Within r2SCAN, IrPSe (P213, No. 198) is found to have a magnetic moment of 0.0 μB per atom.
Within r2SCAN+rVV10, CdMgPbO4 (Imma, No. 74) is found to have a magnetic moment of 0.0 μB per atom.
Within r2SCAN+rVV10, SnMg3La4 (R-3m, No. 166) is found to have a magnetic moment of 0.0 μB per atom.
InRbO (C2/m, No. 12) was studied in r2SCAN+rVV10, where its magnetic moment equals 0.0 μB per atom.